Cr(acac)3 adsorbed on α-cristobalite SiO2(101) with 4.9 single silanols per nm², non-dissociative adsorption, θ = 0.61 nm⁻² by r2SCAN+rVV10 → substrate deformation energy E_def,sub 0.29 eV, distortion energy of the adsorbate, E_dist,ads 0.11 eV, E_int between the deformed adsorbate and surface -1.87 eV, nonlocal vdW term of the adsorption energy -0.65 eV